According to SG4, Cl₅Fr₂OW in I4mm has a volume of 31 Å³ per atom.
According to DFT (PBEsol), GeNa₂PbSe₂Te₂ in Fmm2 has a volume of 27 Å³ per atom.
According to PET-MAD-S 1.6 (machine-learned potential), SnZn₂ in Fm3̄m has a volume of 21 Å³ per atom.
According to PET-OMat-S+D3(BJ) (machine-learned potential), Sr₄Te₃ in R3̄m (pressurized to 2 GPa) has a volume of 37 Å³ per atom.
According to hybrid DFT (HSE06), AgAl₂Cu₂Pt₃ in Fmmm has a volume of 14 Å³ per atom.
According to vdW-DF, F₅InZr in Imm2 has a volume of 23 Å³ per atom.
According to r2SCAN+D4, Al5As2P3 in R3m (-1.5% biaxial strain in the (0001) plane) has a volume of 21 Å³ per atom.
At the MACE-MPA-0 (machine-learned potential) level, HfN₄Sc₃ in Cmmm shows a volume of 11 Å³ per atom.